DFT results

When an O atom (bonded to 4 In; 3.89 Å from the defect) at an O vacancy (charge 0; the missing O was bonded to 3 In and 1 Ga; nearest metals In at 2.0 Å, In at 2.1 Å, In at 2.3 Å, Ga at 2.6 Å and In at 3.5 Å) in a-In–Ga–Zn–O with cation ratio In:Ga:Zn = 5:1:3 is calculated with HSE06 on r²SCAN geometries (remark: such values missed their lab check; a learned potential made the glass; it may ionize in a larger cell), the ¹⁷O quadrupolar coupling constant C_Q is 2.47 MHz.

When an O atom (bonded to 2 In, 1 Ga and 1 Zn; 2.52 Å from the defect) at an O vacancy holding one H (charge -1; as H on metal; the missing O was bonded to 2 In, 1 Ga and 1 Zn; nearest metals Zn at 1.8 Å, In at 1.8 Å, Zn at 2.5 Å, In at 2.7 Å and In at 3.5 Å) in a-In–Ga–Zn–O with cation ratio In:Ga:Zn = 4:1:1 is calculated with r²SCAN (remark: such values missed their lab check; a learned potential made the glass; it may ionize in a larger cell; metals trap two of the electrons, and in HSE06 such forms are almost never as stable as charge +1; the sign means little, as η is near 1), the ¹⁷O quadrupolar coupling constant C_Q is 2.86 MHz and the asymmetry parameter η of the electric field gradient tensor is 0.92.

We ran r²SCAN on an O atom (of a hydroxyl; neighbours Zn at 1.96 Å (which has 4 O), In at 2.22 Å (5 O); H at 0.963 Å; 0.96 Å from the defect) at interstitial H (charge -1; as a hydroxyl; nearest metals Zn at 2.4 Å, In at 2.7 Å, Ga at 3.0 Å, Zn at 3.4 Å and Zn at 4.0 Å) in amorphous InGaZnO4 of low density (4.75 g/cm³) (remark: such values missed their lab check; a learned potential made the glass; metals trap two of the electrons, and in HSE06 such forms are almost never as stable as charge +1; includes a lasting rearrangement of the glass) and found that its ¹⁷O quadrupolar coupling constant C_Q is -7.32 MHz and its asymmetry parameter η of the electric field gradient tensor is 0.50.

We ran r²SCAN on an O atom (bonded to 3 In and 1 Ga; to 2 In and 1 Ga without the defect; 3.36 Å from the defect) at interstitial H (charge -1; as a hydroxyl; nearest metals Zn at 2.4 Å, Zn at 2.5 Å, In at 2.6 Å, In at 2.6 Å and In at 2.7 Å) in a-In–Ga–Zn–O with cation ratio In:Ga:Zn = 2:1:3 (remark: such values missed their lab check; a learned potential made the glass; metals trap two of the electrons, and in HSE06 such forms are almost never as stable as charge +1; includes a lasting rearrangement of the glass) and found that its ¹⁷O quadrupolar coupling constant C_Q is -1.64 MHz and its asymmetry parameter η of the electric field gradient tensor is 0.10.

When an O atom (bonded to 2 Ga at 1.77 to 1.80 Å) in a-Ga₂O₃ (no defects, quench #4) is calculated with r²SCAN with semicore states (remark: such values missed their lab check; a learned potential made the glass), the ¹⁷O quadrupolar coupling constant C_Q is -4.37 MHz.

We ran r²SCAN on an O atom (bonded to 2 In, 1 Ga and 1 Zn; 2.78 Å from the defect) at an O vacancy holding one H (charge +1; as H on metal; the missing O was bonded to 1 In, 1 Ga and 2 Zn; nearest metals Zn at 1.6 Å, In at 2.0 Å, Ga at 2.5 Å, Zn at 3.1 Å and Zn at 3.3 Å) in a-In–Ga–Zn–O with cation ratio In:Ga:Zn = 1:1:2 (remark: such values missed their lab check; a learned potential made the glass; includes a lasting rearrangement of the glass) and found that its ¹⁷O quadrupolar coupling constant C_Q is 3.79 MHz and its asymmetry parameter η of the electric field gradient tensor is 0.66.

When an O atom (bonded to 3 In and 1 Zn; 3.65 Å from the defect) at interstitial H (charge +1; as a hydroxyl; nearest metals In at 2.7 Å, In at 2.8 Å, In at 2.9 Å, In at 2.9 Å and In at 3.0 Å) in amorphous In-Ga-Zn oxide (In:Ga:Zn = 2:3:1) is calculated with LAK on r²SCAN geometries (remark: such values missed their lab check; a learned potential made the glass), the ¹⁷O quadrupolar coupling constant C_Q is -1.99 MHz.

When an O atom (bonded to 1 In and 2 Ga; 1.72 Å from the defect) at an O vacancy (charge +2; the missing O was bonded to 1 In and 2 Ga; nearest metals Ga at 1.9 Å, In at 2.5 Å, Ga at 2.7 Å, In at 3.4 Å and Ga at 3.5 Å) in amorphous InGaO_x (In/Ga = 1/1) is calculated with LAK on r²SCAN geometries (remark: such values missed their lab check; a learned potential made the glass; includes a lasting rearrangement of the glass), the ¹⁷O quadrupolar coupling constant C_Q is 4.95 MHz.

When an O atom (bonded to 1 In and 3 Zn; 3.60 Å from the defect) at an O vacancy holding one H (charge +1; as H on metal; the missing O was bonded to 2 In and 1 Ga; nearest metals In at 2.1 Å, In at 2.1 Å, Ga at 2.8 Å, Zn at 3.7 Å and Ga at 3.9 Å) in a-In–Ga–Zn–O with cation ratio In:Ga:Zn = 2:1:1 is calculated with HSE06 on r²SCAN geometries (remark: such values missed their lab check; a learned potential made the glass; includes a lasting rearrangement of the glass), the ¹⁷O quadrupolar coupling constant C_Q is 4.75 MHz.

When an O atom (bonded to 1 In and 3 Zn at 1.91 to 2.16 Å) (the 2nd highest in coupling of 3 such) in amorphous InZnO_x (In/Zn = 1/3) (no defects, quench #4) is calculated with r²SCAN with semicore states (remark: such values missed their lab check; a learned potential made the glass), the ¹⁷O quadrupolar coupling constant C_Q is 1.39 MHz.

We ran HSE06 on r²SCAN geometries on an O atom (bonded to 3 In and 1 Ga; to 2 In and 1 Ga without the defect; 3.80 Å from the defect) at interstitial H (charge -1; as H on metal; nearest metals In at 1.8 Å, In at 2.1 Å, Ga at 3.3 Å, Zn at 3.4 Å and In at 3.6 Å) in amorphous In-Ga-Zn oxide (In:Ga:Zn = 2:2:1) (remark: such values missed their lab check; a learned potential made the glass; usually not the lowest form at this charge) and found that its ¹⁷O quadrupolar coupling constant C_Q is 3.58 MHz.

When an O atom (bonded to 1 In, 1 Ga and 1 Zn; 3.78 Å from the defect) at interstitial H (charge +1; as a hydroxyl; nearest metals Ga at 2.7 Å, In at 2.8 Å, In at 2.8 Å, In at 2.8 Å and Zn at 2.9 Å) in a-In–Ga–Zn–O with cation ratio In:Ga:Zn = 3:1:2 is calculated with r²SCAN (remark: such values missed their lab check; a learned potential made the glass; includes a lasting rearrangement of the glass), the ¹⁷O quadrupolar coupling constant C_Q is 5.78 MHz and the asymmetry parameter η of the electric field gradient tensor is 0.39.